GFN1-xTB (tight binding) gives Al7P4As3 [R3m, No. 160] (ordering with R3m symmetry, 29% of pairs unlike) (remark: doubtful: it includes the strain energy of another functional's geometry) an energy relative to the R3m order with 43% unlike pairs of 5.548 meV/atom.
DFT (LDA) gives Ga3Al4P7 [R3m, No. 160] (ordering with R3m symmetry, 14% of pairs unlike) (remark: doubtful: it includes the strain energy of another functional's geometry) an energy relative to the R3m order with 43% unlike pairs of -1.846 meV/atom.